* monoclinic C3H9ClSi (P21/m), at 1.5 gigapascals: BLYP+D3 (remark: doubtful) directional harmonic mean hole mass ⟨1/m_h*⟩⁻¹ 1.814 m_e
* trigonal Pd3TeSSe4 (P3m1), (0001) plane strained biaxially by +1%: HSE06+D3(BJ) calculated energy band gap 0.00 eV